## LaGaSe2 [Pmc21]
HISS results
V/N: 24.8 Å^3/atom